1. Mg2Pb5S5Se2 (Cm): HLE16 mean electron effective mass 0.37 m_e
2. CdHgMgTe4Zn (Pmm2), [010] axis strained uniaxially by +1%: mBJ mean electron effective mass 0.15 m_e